Calculated properties

At the PBEsol ΔSCF on r2SCAN+rVV10 geometries level, a surface Ru atom (bonded to 3 H and 9 Ru, and to B of the adsorbate; 0.1 Å above the adsorbate-free surface's top heavy atom; one of 3 alike) beside intact adsorbed BH3 on H-covered Ru(0001) (θ = 1 ML, fcc sites) (surface coverage 0.99 nm⁻²) (remark: its lab check passed, but had no case like this; a bond of the surface opens) shows a core-level Ru 3d5/2 binding energy (from the Fermi level, calibrated to one measured line) of 280.04 eV and a core-level Ru 3d5/2 binding-energy shift (relative to the substrate's own line) of 0.04 eV.